{"compound": "hydroxylated (101) surface of α-cristobalite SiO2, 4.9 OH nm⁻², all single silanols", "system": "reaction O-H* + Sb(NMe2)3 → O-Sb(NMe2)2* + HNMe2 (first ligand exchange), surface supercell of 1.63 nm²", "method": "rev-vdW-DF2//r²SCAN+rVV10", "remark": "r2SCAN+rVV10 missed its lab check on barriers; a barrierless path may exist", "activation energy from the adsorbed state [eV]": 0.09, "saddle-point energy relative to the separated reactants [eV]": -0.88, "E_a,rev (from an intermediate) [eV]": 0.19, "overall barrier height, largest energy difference between any state and a later, higher one, counting desorption [eV]": 0.09}
{"compound": "Ge(110), with one H on each top Ge atom", "system": "etch step Br2(g) → Br (on a further Ge) + Br (on the site's own Ge), with the surface's Ge-Ge and Ge-Ge parted, and Ge-H formed (the first reaction of Br2 near the Ge-Ge chain bond of (*Ge)(*GeH)2GeH), 1.36 nm² cell", "method": "RPBE//r²SCAN+rVV10", "remark": "r2SCAN+rVV10 missed its lab check on barriers; another bond may react more easily", "activation energy from the adsorbed state [eV]": 0.67, "relative TS energy (separated reactants = 0) [eV]": 0.61, "reverse barrier height [eV]": 0.95}